monoclinic FeTiTe4 (P2/m)
functional: HSE06
remark: not the ground state
largest local magnetic moment (spin contribution): 2.754 μ_B

Rb2NaGdF6 (I4/m)
functional: PBE+U
largest local magnetic moment (spin contribution): 6.830 μ_B